Simulation summary

Q: What does DD-PBE0 on HSE06 geometries give for a native N interstitial next to Si incorporated on the Ga sublattice in hexagonal GaN (charge +1, spin 1/2, about Cs symmetry, nucleus: Ga with 4 N at 1.90 to 1.92 Å, 1.9 Å from the atom with the most spin, mean of 2 alike) (remark: the isotropic part lacks core polarization)?
A: The gallium-69 contact hyperfine constant is -76.1 MHz and the b(⁶⁹Ga) (axial hf term, A∥ = a + 2b) is -1.67 MHz.

Task: estimate the DD-PBE0 on HSE06 geometries result for a Ga vacancy defect next to Sn incorporated on the Ga sublattice in β-Ga2O3 (charge 0, spin 1, on the Ga site with 4 O at a mean 1.84 Å and the Ga site with 4 O at a mean 1.84 Å, about C2h symmetry, nucleus: Ga with 6 O at 1.92 to 2.08 Å, 1.98 Å from the atom with the most spin, mean of 4 alike) (remark: the isotropic part lacks core polarization).
Answer: gallium-69 contact hyperfine constant -41.5 MHz and b(⁶⁹Ga) (axial hf term, A∥ = a + 2b) -0.30 MHz

Task: estimate the PBEsol on HSE06 geometries result for Sn incorporated on the As sublattice in zinc-blende GaAs (space group F-43m, cubic) (charge 0, spin 1/2, about C1 symmetry, nucleus: Ga with 3 As at 2.43 to 2.45 Å and 1 Sn at 2.65 Å, 2.65 Å from the atom with the most spin) (remark: probably depends on the cell's size; sensitive to the k-mesh; the isotropic part lacks core polarization).
Answer: gallium-69 contact hyperfine constant 62.0 MHz and b(⁶⁹Ga) (axial hf term, A∥ = a + 2b) 26.6 MHz